Computed values

| Crystal | Symmetry | Functional | Density ρ [g cm⁻³] | Decomposition energy ΔEd (compound minus competing phases) [meV/atom] | Cohesive energy Ec [eV per atom] |
|---|---|---|---|---|---|
| NaBa2NbO4(O2) | #44 | DFT-r2SCAN | 5.09 | 81 | 5.44 |